DFT results

According to DFT-PBEsol, S (P3$_2$21, trigonal) (remark: doubtful) has a unit-cell parameter a of 4.356 angstrom.

According to optB88-vdW, NbAg (P4/mmm, tetragonal) (+3% biaxial strain in the (001) plane, other dimensions held) has a DOS near E$_F$ (about ±0.2 eV) of 1.065 states/eV per atom and an average v$_F$ of 4.951 10⁵ m/s.

According to PET-MAD-S 1.6 (machine-learned potential), InBAsSb (P3m1) has a softest optical mode frequency at q = 0 (negative if unstable) of 59.01 1/cm.

At the DFT-PBEsol level, Zn$_4$S$_3$O (Cm, monoclinic) shows a unit-cell parameter a of 13.47 angstrom, a length of lattice vector b of 3.668 angstrom, a lattice constant c of 6.295 angstrom, a density of 4.506 g/cm3, an average nearest-neighbor distance ⟨d$_{NN}$⟩ of 2.152 angstrom and an angle between the a and c axes of the conventional cell of 117.7 °.